Computed values

1. monoclinic zirconium dioxide, strontium dopant on a zirconium site (Sr_Zr), charge -1, spin 1/2, about C1 symmetry, nucleus: Zr with 7 O at 2.03 to 2.32 Å, 3.92 Å from the atom with the most spin: r2SCAN on HSE06 geometries (remark: this charge is never the stable one) spin density integrated over the atom's Voronoi cell 0.006 electrons
2. carbon (C) [Fd3̄m, no. 227], platinum substitutional (Pt_C), charge +1, spin 1/2, about C3v symmetry, nucleus: C with 4 C at 1.52 to 1.55 Å, 5.45 Å from the atom with the most spin, mean of 3 alike: r2SCAN on HSE06 geometries spin density integrated over the atom's Voronoi cell 0.011 electrons
3. monoclinic hafnia, niobium–nitrogen complex (Nb_Hf–Nᵢ), charge -1, spin 1/2, about C1 symmetry, nucleus: Nb with 7 O at 2.00 to 2.33 Å and 1 N at 2.10 Å, part of the defect and with the most spin: r2SCAN on HSE06 geometries (remark: this charge is never the stable one) spin density integrated over the atom's Voronoi cell 0.773 electrons
4. rutile tin dioxide [P4₂/mnm, no. 136], tantalum–zinc complex (Ta_Sn–Zn_Sn), charge 0, spin 1/2, about Cs symmetry, nucleus: Sn with 6 O at 2.03 to 2.09 Å, 4.82 Å from the atom with the most spin, mean of 2 alike: DD-PBE0 on HSE06 geometries spin density integrated over the atom's Voronoi cell 0.000 electrons
5. gallium nitride (GaN), beryllium–iron complex (Be_Ga–Fe_Ga), charge -1, spin 5/2, about C1 symmetry, nucleus: Fe with 4 N at 1.95 to 1.99 Å, part of the defect and with the most spin: DFT-HSE06 spin density integrated over the atom's Voronoi cell 4.134 electrons, site-projected net spin of s character (PAW sphere) 0.018 electrons, net p-electron spin within the atom's projector augmented-wave sphere 0.090 electrons, integrated d spin density inside the atomic PAW sphere 3.932 electrons
6. silicon (Si), gallium–nickel complex (Ga_Si–Niᵢ), charge 0, spin 1/2, about Cs symmetry, nucleus: Si with 1 Ni at 2.33 Å, 3 Si at 2.34 to 2.37 Å and 1 Ga at 2.55 Å, 2.33 Å from the atom with the most spin, mean of 2 alike: DFT-HSE06 spin density integrated over the atom's Voronoi cell 0.065 electrons, site-projected net spin of s character (PAW sphere) 0.001 electrons, net p-electron spin within the atom's projector augmented-wave sphere 0.024 electrons
7. β-silicon carbide, zinc dopant on a silicon site (Zn_Si), 3C polytype, charge 0, spin 1, about C3v symmetry, nucleus: Si with 4 C at 1.85 to 1.89 Å, 1.85 Å from the atom with the most spin, mean of 3 alike: DD-PBE0 on HSE06 geometries spin density integrated over the atom's Voronoi cell 0.000 electrons
8. A-lanthana, silicon–vacancy complex (Si_La–v_O), charge 0, spin 1/2, on the O site with 4 La at a mean 2.39 Å, about Cs symmetry, nucleus: La with 6 O at 2.33 to 2.83 Å, 3.87 Å from the atom with the most spin: r2SCAN on HSE06 geometries (remark: this charge is never the stable one) spin density integrated over the atom's Voronoi cell 0.154 electrons
9. disilicon dinitride oxide (Si₂N₂O) [Cmc2₁, no. 36], nickel dopant on a silicon site (Ni_Si), charge -2, spin 1, about C1 symmetry, nucleus: Si with 1 O at 1.65 Å and 3 N at 1.65 to 1.75 Å, 3.04 Å from the atom with the most spin: DFT-HSE06 spin density integrated over the atom's Voronoi cell 0.005 electrons, net p-electron spin within the atom's projector augmented-wave sphere 0.001 electrons, integrated d spin density inside the atomic PAW sphere 0.002 electrons
10. gallium arsenide (GaAs), tin–vacancy complex (Sn_Ga–v_Ga), charge -1, spin 1/2, about C1 symmetry, nucleus: Ga with 4 As at 2.45 to 2.48 Å, 2.45 Å from the atom with the most spin: DFT-HSE06 (remark: probably depends on the cell's size; sensitive to the k-mesh) spin density integrated over the atom's Voronoi cell 0.012 electrons, site-projected net spin of s character (PAW sphere) -0.003 electrons, net p-electron spin within the atom's projector augmented-wave sphere 0.002 electrons, integrated d spin density inside the atomic PAW sphere 0.007 electrons
11. aluminum nitride (AlN), lithium–titanium complex (Li_Al–Ti_Al), charge +1, spin 1, about C1 symmetry, nucleus: Ti with 4 N at 1.84 to 1.94 Å, part of the defect, 5.0 Å from the atom with the most spin: DFT-HSE06 (remark: the ground state is unsure) spin density integrated over the atom's Voronoi cell 0.001 electrons, integrated d spin density inside the atomic PAW sphere 0.001 electrons
12. gallium phosphide (GaP), tin dopant on a phosphorus site (Sn_P), charge 0, spin 1/2, about C1 symmetry, nucleus: P with 4 Ga at 2.35 to 2.37 Å, 3.84 Å from the atom with the most spin: DD-PBE0 on HSE06 geometries spin density integrated over the atom's Voronoi cell 0.042 electrons
13. germanium (Ge), sulfur–vacancy pair (S_Ge–v_Ge), at the measured lattice, charge -1, spin 1/2, about Cs symmetry, nucleus: Ge with 4 Ge at 2.45 to 2.51 Å, 4.44 Å from the atom with the most spin, mean of 2 alike: PBEsol on HSE06 geometries (remark: probably depends on the cell's size; sensitive to the k-mesh) spin density integrated over the atom's Voronoi cell 0.014 electrons
14. bixbyite In2O3 [Ia-3], W on In's site next to a vacancy of In, charge +1, spin 1/2, on the In site with 6 O at a mean 2.18 Å and the In site with 6 O at a mean 2.19 Å, about C1 symmetry, nucleus: W with 6 O at 1.78 to 2.15 Å, part of the defect, 5.44 Å from the atom with the most spin: DD-PBE0 on HSE06 geometries (remark: this charge is never the stable one) spin density integrated over the atom's Voronoi cell 0.000 electrons
15. zinc-blende SiGe, cadmium dopant on a silicon site (Cd_Si), an ordered alloy, charge -1, spin 1/2, about Cs symmetry, nucleus: Si with 4 Ge at 2.38 to 2.41 Å, 6.24 Å from the atom with the most spin: DD-PBE0 on HSE06 geometries (remark: sensitive to the k-mesh) spin density integrated over the atom's Voronoi cell 0.020 electrons
16. β-silicon nitride [P6₃/m, no. 176], carbon–hafnium complex (C_Si–Hf_Si), charge +1, spin 1/2, about C1 symmetry, nucleus: Si with 4 N at 1.70 to 1.77 Å, 3.28 Å from the atom with the most spin: r2SCAN on HSE06 geometries spin density integrated over the atom's Voronoi cell 0.001 electrons